reaction RuCp(CO)2* → Ru(CO)2* + (Cp)* on Ru(10-11) / harmonic transition-state theory on r²SCAN+rVV10//rev-vdW-DF2 (remark: the same calculation in rev-vdW-DF2 missed its lab check on barriers; a much lower path may exist; DFT didn't follow the whole path) / log10(k1/s⁻¹), forward step, T = 200 °C -3.0 / log10(k1/s⁻¹), forward step, T = 300 °C -0.2 / log10(k1/s⁻¹), forward step, T = 400 °C 1.8 / log10 of the backward rate constant in site⁻¹ s⁻¹ at 300 °C and unit coverages -6.2
reaction Mo(CH2CHCH2)Cp(CO)2* + O* → MoCp(CO)2* + CH2CH(CH2)O* on Mo(111) / harmonic transition-state theory on RPBE//rev-vdW-DF2 (remark: a lower path, on which other bonds change too, may exist; the barrier may be far too high, as the path may not begin at the reactant's lowest pose; only an estimate, as no saddle converged) / common logarithm of the rate constant of the forward reaction in s⁻¹ per site, at 200 °C and unit coverages 1.1 / common logarithm of the rate constant of the forward reaction in s⁻¹ per site, at 300 °C and unit coverages 3.4 / common logarithm of the rate constant of the forward reaction in s⁻¹ per site, at 400 °C and unit coverages 5.0 / log10 of the backward rate constant in site⁻¹ s⁻¹ at 300 °C and unit coverages 7.6
the reaction Rh(acac)(CO)2* → Rh(CH3C(O)CHC(CH2)O)(CO)2* + H* on Rh(211) precovered with 7.9 O per nm², 1.78 nm² cell, acac: acetylacetonate / harmonic transition-state theory on optB88-vdW//rev-vdW-DF2 (remark: the same calculation in rev-vdW-DF2 missed its lab check on clean surfaces' barriers; the surface itself rearranges; the layer rearranges into a higher form than its reference, and a lower one may exist; may be too fast, as any rise to the separated fragments isn't counted) / log10(k1/s⁻¹), forward step, T = 200 °C 0.5 / log10(k1/s⁻¹), forward step, T = 300 °C 2.5 / log10(k1/s⁻¹), forward step, T = 400 °C 3.9
the reaction Ir(cyclo[CCHCHCHCH])* → Ir* + cyclo[CCHCHCHCH]* on Ir(211) / harmonic transition-state theory on r²SCAN+rVV10//rev-vdW-DF2 (remark: the same calculation in rev-vdW-DF2 missed its lab check on barriers; an adsorbate's ring lies on the surface, and has nearly left its metal) / log10(k1/s⁻¹), forward step, T = 200 °C -1.9 / log10(k1/s⁻¹), forward step, T = 300 °C 0.7 / log10(k1/s⁻¹), forward step, T = 400 °C 2.6